DFT results

DFT (r2SCAN) gives an In atom (bonded to 6 O; 3.61 Å from the defect) at an O vacancy holding two H (charge +2; as one H on metal and a hydroxyl; the missing O was bonded to 2 In and 1 Zn; nearest metals Zn at 1.9 Å, In at 2.3 Å, In at 2.5 Å, Zn at 2.7 Å and In at 3.4 Å) in amorphous indium-zinc oxide (5:1 In:Zn) (remark: such values missed their lab check, which had only other elements; a learned potential made the glass) a quadrupole coupling C_Q of ¹¹⁵In of -190 MHz and a field-gradient asymmetry η of 0.80.
DFT (r2SCAN) gives an In atom (bonded to 7 O; to 6 O without the defect; 3.92 Å from the defect) at an O vacancy holding two H (charge +2; as one H on metal and a hydroxyl; the missing O was bonded to 1 In and 2 Ga; nearest metals Ga at 1.9 Å, Ga at 2.2 Å, In at 2.8 Å, In at 3.4 Å and In at 3.5 Å) in a-InGaZnO (In:Ga:Zn = 3:1:1) (remark: such values missed their lab check, which had only other elements; a learned potential made the glass) a quadrupole coupling C_Q of ¹¹⁵In of -236 MHz and a field-gradient asymmetry η of 0.53.
LAK on r²SCAN geometries predicts that an In atom (bonded to 6 O; 3.69 Å from the defect) at interstitial H (charge -1; as H on metal; nearest metals Zn at 1.9 Å, In at 2.0 Å, Zn at 2.1 Å, Zn at 2.8 Å and In at 3.3 Å) in amorphous indium-zinc oxide (2:1 In:Zn) (remark: such values missed their lab check, which had only other elements; a learned potential made the glass; usually not the lowest form at this charge) has a quadrupole coupling C_Q of ¹¹⁵In of -158 MHz.
r²SCAN with semicore states gives an In atom (bonded to 6 O at 2.10 to 2.33 Å) in a-InGaZnO (In:Ga:Zn = 10:1:1) (defect-free, melt-quenched sample 6) (remark: such values missed their lab check, which had only other elements; a learned potential made the glass) a quadrupole coupling C_Q of ¹¹⁵In of -251 MHz.
DFT (r2SCAN) predicts that an In atom (neighbours O at 2.13, 2.13, 2.14, 2.16, 2.17 and 2.35 Å; nearest metal Ga at 2.98 Å; 2.5 Å from the defect) at interstitial H (charge +1; as a hydroxyl; nearest metals In at 2.5 Å, In at 2.5 Å, In at 2.6 Å, In at 3.1 Å and Ga at 3.3 Å) in a-InGaZnO (In:Ga:Zn = 3:2:1) (remark: such values missed their lab check, which had only other elements; a learned potential made the glass) has a quadrupole coupling C_Q of ¹¹⁵In of 184 MHz and a field-gradient asymmetry η of 0.26.
DFT (r2SCAN) gives an In atom (bonded to 6 O; 3.49 Å from the defect) at interstitial H (charge -1; as a hydroxyl; nearest metals Ga at 2.3 Å, In at 2.4 Å, In at 2.5 Å, In at 2.7 Å and In at 2.8 Å) in amorphous In-Ga oxide (In:Ga = 2:1) (remark: such values missed their lab check, which had only other elements; a learned potential made the glass; it may ionize in a larger cell; metals trap two of the electrons, and in HSE06 such forms are almost never as stable as charge +1) a quadrupole coupling C_Q of ¹¹⁵In of -204 MHz and a field-gradient asymmetry η of 0.68.
r²SCAN with semicore states predicts that an In atom (bonded to 5 O at 2.10 to 2.22 Å) in glassy In$_{2}$O$_{3}$ (defect-free, melt-quenched sample 6) (remark: such values missed their lab check, which had only other elements; a learned potential made the glass) has a quadrupole coupling C_Q of ¹¹⁵In of 325 MHz.
DFT (r2SCAN) gives an In atom (bonded to 5 O; 3.71 Å from the defect) at an O vacancy (charge +2; the missing O was bonded to 3 Ga; nearest metals Ga at 2.0 Å, Ga at 2.2 Å, Ga at 2.3 Å, Ga at 3.2 Å and In at 3.5 Å) in amorphous indium-gallium oxide (1:1 In:Ga) (remark: such values missed their lab check, which had only other elements; a learned potential made the glass) a quadrupole coupling C_Q of ¹¹⁵In of 192 MHz and a field-gradient asymmetry η of 0.61.